Simulation summary

rVV10 predicts that Zn3Ga3Te2SeI3 [P31m] has an E_form of -0.5 eV/atom.
PET-MAD-S 1.6 (machine-learned potential) gives orthorhombic Ca₂Sr₂AsS₂Cl [Imm2, #44] an E_form of -2.2 eV/atom.
MACE-MPA-0 (machine-learned potential) gives orthorhombic Al₂RhRu₂Ti [Cmmm, #65] an E_form of -0.8 eV/atom.
LDA predicts that rhombohedral Al₄InN₃As₂ [R3m, #160] (remark: doubtful: it includes the strain energy of another functional's geometry) has an E_form of -0.6 eV/atom.
HSE06 predicts that tetragonal W₅Ti₃ [I-4m2, #119] (remark: doubtful: it includes the strain energy of another functional's geometry) has an E_form of 0.0 eV/atom.
PBEsol predicts that ZnHg3Se2STe [Pm] has an E_form of -0.3 eV/atom.
MACE-MPA-0 (machine-learned potential) predicts that monoclinic BiScO₃ [Cc, #9] has an E_form of -2.5 eV/atom.
PET-OMAD-S+D3(BJ) (machine-learned potential) predicts that tetragonal Al₄As₂PSb [I-4, #82] has an E_form of -0.3 eV/atom.